First-principles data

Task: estimate the r2SCAN+rVV10 result for IrY4Te2Se (P2/m).
Answer: N(EF) with SOC 0.57 per eV per atom

Q: What does r2SCAN give for NbFe5 intermetallic (F-43m)?
A: The magnetic moment is 1.93 μB per atom.

Task: estimate the r2SCAN result for MnCoNiGa intermetallic (F-43m).
Answer: nearest-neighbour Co–Ga distance 2.48 Å, nearest-neighbour Mn–Co distance 2.48 Å and nearest-neighbour Mn–Ni distance 2.48 Å

Task: estimate the r2SCAN+rVV10 result for CuSbTe3 (P21/m).
Answer: L* (CIELAB colour) 78, CIELAB a* -3, CIELAB b* 1 and C* 3

Q: What does HSE06 give for CrNdOSe2 (C2/m) (remark: 4f levels left out)?
A: The computed electronic band gap is 0.25 eV.

Task: estimate the r2SCAN result for ZrSi2-type HfSi2.
Answer: L* (CIELAB colour) 78, CIELAB a* -1, CIELAB b* 1 and C* 1

Q: What does r2SCAN give for LaPt2Al9 intermetallic (I41/amd)?
A: The mean atomic volume is 17.1 Å^3/atom.

Task: estimate the r2SCAN+U result for the nickel aluminum iridium oxide NiAlIrO6 (P-31c).
Answer: Js 0.003 T and P(EF) -82 %